{"compound": "ScAuGe", "space_group": "F-43m", "method": "DFT (r2SCAN)", "k²_max (thickness-shear mode) [%]": 2.3, "maximum effective transverse piezoelectric coefficient e_31,f [C/m2]": 0.52, "largest piezoelectric energy harvesting (PEH) figure of merit [GPa]": 1.5}
{"compound": "BaGeIrO6", "space_group": "P312", "method": "r²SCAN and HSE06", "k²_max (thickness-shear mode) [%]": 1.3, "maximum effective transverse piezoelectric coefficient e_31,f [C/m2]": 0.48, "largest piezoelectric energy harvesting (PEH) figure of merit [GPa]": 1.6}
{"compound": "NaBaIrH6", "space_group": "F-43m", "method": "DFT (r2SCAN)", "k²_max (thickness-shear mode) [%]": 19.1, "maximum effective transverse piezoelectric coefficient e_31,f [C/m2]": 0.68, "largest piezoelectric energy harvesting (PEH) figure of merit [GPa]": 5.2}
{"compound": "ZnBeS2", "space_group": "R3m", "method": "DFT (r2SCAN)", "k²_max (thickness-shear mode) [%]": 0.2, "maximum effective transverse piezoelectric coefficient e_31,f [C/m2]": 0.13, "largest piezoelectric energy harvesting (PEH) figure of merit [GPa]": 0.24}